Calculated properties

Hf2Ti2VN5 (space group Imm2)
functional: SevenNet-l3i5 (machine-learned potential)
cell volume per atom: 10.4 Å^3/atom

TiCoGe (space group P-62m)
functional: DFT (PBEsol)
cell volume per atom: 13.3 Å^3/atom

Sn2Pb5Si (space group Pm)
functional: DFT-LDA
cell volume per atom: 33.6 Å^3/atom

CoNiSi (space group F-43m)
functional: DFT (PBE)
cell volume per atom: 12.8 Å^3/atom

BiSbSeTe2 (space group P21/m)
functional: PBE+D3(BJ)
cell volume per atom: 30.8 Å^3/atom

In5P2Sb3 (space group Imm2)
functional: DFT-LDA
cell volume per atom: 30.1 Å^3/atom

TaSb3O8F4 (space group Fmmm)
functional: SevenNet-0 (machine-learned potential)
cell volume per atom: 15.1 Å^3/atom

Cd4TeSe3 (space group P-43m)
functional: bond-order (force field)
cell volume per atom: 29.1 Å^3/atom